First-principles data

With r2SCAN+rVV10, we obtain for the ligand transfer F* + BI3 → I* + BFI2, which hands I to a top Si atom (originally bonded to 3 O and 1 F) on F-covered α-cristobalite SiO2(101), 4.9 F per nm² (surface unit cell of 1.63 nm²) (remark: this method missed its lab check on barriers) a reaction barrier with respect to the adsorbed reactant of 1.47 eV, an ETS − E_separated reactants of 1.05 eV, an Ea,rev (from the adsorbed products) of 1.49 eV and an overall energy barrier, desorption included (largest energy rise from any state to any later state) of 1.47 eV.